When the reaction IrCl(CO)3* + Zn* → Ir(CO)3* + ZnCl* on the Ir(111) surface is calculated with rev-vdW-DF2 (remark: this method missed its lab check; a lower minimum lies just before the saddle; the top lies below the separated reactants or products), the activation barrier from the separately adsorbed reactants is -0.15 eV.

We ran optB88-vdW//rev-vdW-DF2 on the reaction MoH2Cp2* + O* → MoH2(cyclo[CCHCHCHCH])(Cp)* + OH* on Mo(110) (remark: the same calculation in rev-vdW-DF2 missed its lab check; a lower minimum lies just before the saddle; the top lies below the separated reactants or products) and found that its activation barrier from the separately adsorbed reactants is -0.03 eV.

When the reaction Ru(C2H5)* + H* → Ru* + C2H6* on Ru(0001) is calculated with rev-vdW-DF2 (remark: this method missed its lab check; only an estimate, as no saddle converged), the activation barrier from the separately adsorbed reactants is 0.82 eV.

We ran RPBE//rev-vdW-DF2 on the reaction RhH(CO)2* + H* → Rh(CO)2* + H2* on the Rh(111) surface (remark: the barrier may be too low, as DFT didn't follow the whole path) and found that its activation barrier from the separately adsorbed reactants is 0.65 eV.

When the surface reaction Al(CH3CH(CH2)CH3)3(ads) + TiBr4(ads) → Al(CH3CH(CH2)CH3)3Br(ads) + TiBr3(ads) on Al-terminated Al3Ti(110) is calculated with optB88-vdW//rev-vdW-DF2 (remark: the same calculation in rev-vdW-DF2 missed its lab check; the program warned about an electronic state), the activation barrier from the separately adsorbed reactants is 0.44 eV.

When the reaction NH* + O* → OH* + N* on Cu(111) is calculated with r²SCAN+rVV10//rev-vdW-DF2 (remark: the same calculation in rev-vdW-DF2 missed its lab check), the activation barrier from the separately adsorbed reactants is 1.65 eV.

When Ru(CH3)F4(a) + H(a) → RuF4(a) + CH4(a) on RuAl(100) (Al-terminated) is calculated with r²SCAN+rVV10//rev-vdW-DF2 (remark: the same calculation in rev-vdW-DF2 missed its lab check; the saddle is only one stage's, and another may be higher; a much lower path may exist; DFT didn't follow the whole path), the activation barrier from the separately adsorbed reactants is 1.28 eV.

We ran rev-vdW-DF2 on the reaction RhF6* + Si* → RhF5* + SiF* on Si-terminated MnP-type RhSi(011) (axes b < a < c) (remark: this method missed its lab check; the path may rise further; a lower minimum lies just before the saddle; only an estimate, as no saddle converged; the top lies below the separated reactants or products) and found that its activation barrier from the separately adsorbed reactants is -0.02 eV.

We ran optB88-vdW//rev-vdW-DF2 on Cu* + Al(C2H5)3Cl* → Cu(C2H5)* + Al(C2H5)2Cl* on Al-terminated θ-CuAl2(001) (remark: the same calculation in rev-vdW-DF2 missed its lab check; the surface itself rearranges; the path may rise further; only an estimate, as no saddle converged) and found that its activation barrier from the separately adsorbed reactants is 0.46 eV.

We ran rev-vdW-DF2 on the reaction Sc(acac)2* + H* → Sc(acac)* + Hacac* on Al/Sc-terminated Al3Sc(111) (Hacac: acetylacetone (enol), acac: acetylacetonate) (remark: this method missed its lab check; the saddle is only one stage's, and another may be higher; the barrier may be too low, as DFT didn't follow the whole path; DFT didn't follow the whole path; the saddle is mainly another motion than the bond's breaking) and found that its activation barrier from the separately adsorbed reactants is 2.69 eV.

We ran r²SCAN+rVV10//rev-vdW-DF2 on HI* + O* → OH* + I* on an Si-terminated Mo3Si(110) slab (remark: the same calculation in rev-vdW-DF2 missed its lab check; the top lies below the separated reactants or products) and found that its activation barrier from the separately adsorbed reactants is -0.06 eV.